DFT results

uncovered Co(0001) compared with a SiOCH surrogate, methylated amorphous SiO2 carrying 2.8 Si-bound CH3 and 1.4 OH per nm², initial uptake of bis(ethylcyclopentadienyl)ruthenium after the inhibitor 3-hexyne (100 Pa; a full layer wherever it stays), P_prec = 10 Pa
functional: transition-state theory on rev-vdW-DF2//r2SCAN+rVV10 (no better than guessing on published processes)
remark: this method missed its lab check on sticking probabilities; first steps on ideal surfaces, not a film's selectivity; one patch of a glass that a learned potential made; the slab may have a lower form; this approach missed its lab check on selectivity; uptake on Co(0001) is rough; uptake on SiOCH may be too high
log10 of the uptake rate ratio of Co(0001) to SiOCH at 250 °C: -1.1
log10 of the uptake rate ratio of Co(0001) to SiOCH at 350 °C: -1.6